Calculations on Au5In (C2/m) with DFT-r2SCAN yield a mean Bader charge on gold atoms of -0.19 e and a mean Bader charge on indium atoms of 0.96 e.
With DFT-HSE06, we obtain for C9H14ClNO6 (#15) a computed smallest direct band-gap energy E_g,dir of 4.42 eV and a computed band gap with SOC of 4.39 eV.